Simulation summary

## BaTeBr [Immm]
HSE03 results
theoretical direct band gap: 1.434 eV